Calculated properties

We ran HISS on substitutional Nb on the Ga site in wurtzite GaN (spin-polarized, total moment 0 μB at charge state +2 and 1 μB at charge state +1) (remark: such barriers missed their lab check, and real ones can be far lower) and found that its E$_{b}$ (Marcus), electron capture, q = +2 is 0.19 eV, its classical hole-capture energy barrier from the crossing of the configuration-coordinate curves, initial charge +1 is 1.15 eV and its non-radiative hole-capture barrier by Marcus theory, starting from charge state +1 is 1.11 eV.